Crystal & Space group & Case & Theory & Result & observed \\
\hline
MgSiO$_{3}$ & C2/m, No. 12 & - & r²SCAN & computed lowest direct bandgap 5.797 eV & MgSiO3 (enstatite, Pbca): band gap = 8.8 eV (300 K, normal-incidence specular reflectance) \\
GeHfO$_{4}$ & P6$_{3}$mc, No. 186 & - & SCAN & computed band gap E$_{g}$ 5.1 eV & - \\
ZrO$_{2}$ & Pca2$_{1}$, No. 29 & (100) slab, 5.3 Å slab & GGA-PBEsol & ionization potential (IP) 7.3 eV & - \\
CoZrH$_{3}$ & Cmcm, No. 63 & point defect Ni$_\text{Co}$, with 12.5% nickel & GGA-PBEsol & D(E) averaged from about 0.4 eV below to about 0.4 eV above E$_{F}$ 0.436 states/eV per atom; DOS spin polarization near E$_{F}$ -0.48 %; total spin magnetic moment of the cell 0.526 μB; maximum atom-resolved spin moment 0.205 μB & - \\
Co$_{2}$SrGe$_{2}$ & I4/mmm, No. 139 & - & GGA-PBEsol & computed band gap E$_{g}$ 0.0 eV & - \\
PtKCsCl$_{3}$Br$_{3}$ & R3m, No. 160 & (11-20) slab, 7.5 Å slab & HSEsol & computed lowest direct bandgap 3.017 eV & - \\
NbTiSr$_{2}$O$_{6}$ & P4/mmm, No. 123 & neutral point defect V$_\text{O}$ (next to 2 Ti), 30-atom host supercell & GGA-PBEsol & average outward relaxation of the first-neighbor shell around the defect 0.061 Å; largest displacement magnitude among host-lattice atoms 0.134 Å & - \\
PdNiGeSi & P21/m & (001) surface, 12.0 Å film & r²SCAN+rVV10 & γ$_{surf}$ 1.6 J/m2 & - \\
NbZr$_{3}$HfC$_{3}$N$_{2}$ & Imm2, No. 44 & - & r²SCAN & mean separation ⟨d⟩ between zirconium and its 6 closest neighbors 2.315 Å & - \\
V$_{2}$CO$_{2}$ & I-4m2, No. 119 & - & PBE+D3(BJ) & volume 12 A^3/atom & - \\
Sn$_{2}$HfS$_{2}$Se$_{4}$ & Cm, No. 8 & - & r²SCAN+D3(BJ) & volume 25 A^3/atom & - \\
NiPt & R-3m & (11-20) surface, 4.0 Å film & GGA-PBEsol & nearest-neighbor distance averaged over all atoms 2.482 Å; geometric slab thickness excluding atomic radii 2.582 Å; smallest interatomic separation 2.324 Å & - \\